First-principles data

1. Pt4Se7Te [P3m1], Cl substituting for Se (site 1 of 7), 1 in 21: r2SCAN+D3(BJ) N(E) within ~0.4 eV of EF 0.290 states/eV per atom
2. Hg3ZnSe4 [I-42m], (100) surface, 15.0 Å film: LDA electron affinity 5.63 eV
3. Nb2Se8ICl [P1]: r2SCAN+D3(BJ) ρ_calc 5.311 g cm⁻³, mean nearest-neighbour distance 2.537 Å, unit cell dimension a 6.591 Å, b lattice parameter 7.148 Å, c lattice constant 7.462 Å, mean nearest-neighbour (NN) distance of niobium for a coordination number of 8 2.650 Å
4. Pb8Se3Te5 [P2/m], Bi substituting for Te (site 1 of 3), 1 in 10: GGA-PBEsol substitution energy E_sub 1.41 eV
5. PdK2F6 [P-3m1], Ni dopant on a Pd site (Ni_Pd), 1-in-6 replacement: HSE substitution energy E_sub -1.21 eV
6. Zn4Ir2Ca(101) surface [I4/mmm], film thickness 12.3 Å: r²SCAN N(E) within ~0.2 eV of EF 0.529 states/eV per atom
7. NbZrHf2N4(100) surface [I-4m2], film thickness 4.5 Å: HSEsol theoretical VBM–CBM gap 0.00 eV
8. ZrSe2 [R-3m]: PET-MAD-S 1.6+D3(BJ) (machine-learned potential) K0 35 GPa
9. SnCo2Fe4Si [P-4m2], Ge dopant on a Sn site (Ge_Sn), x_Ge = 25%: PBEsol+DMFT largest long-lived d-shell local moment in the paramagnetic state 2.503 μB, largest instantaneous d-electron local moment 2.711 μB
10. FeMgRbCsH6 [P3m1]: HSE theoretical VBM–CBM gap 3.65 eV
11. MoCuO4-III(001) surface, film thickness 5.8 Å: GGA-PBEsol (remark: not the ground state; doubtful: two programs disagree under PBEsol) maximum spin magnetic moment on a single atom 0.527 μB
12. VNbTi2O8 [Immm]: PBEsol+DMFT largest long-lived d-shell local moment in the paramagnetic state 1.908 μB, largest instantaneous d-electron local moment 2.155 μB